{"compound": "vertical MoSTe/InSe heterostructure of monolayers", "method": "HSE06 with r2SCAN's spin-orbit shift", "theoretical Eg(bottom layer) [eV]": 2.39, "theoretical Eg(top layer) [eV]": 1.49}